formula  method  ideal work of separation (W_sep) [J/m2]  min(W_sep, 2γ_metal) [J/m2]  contact angle θ [degrees]  interfacial spacing d [Å]
film of Cu₃Au (111) on HfN (110)  r²SCAN+rVV10  3.16  3.16  20  2.10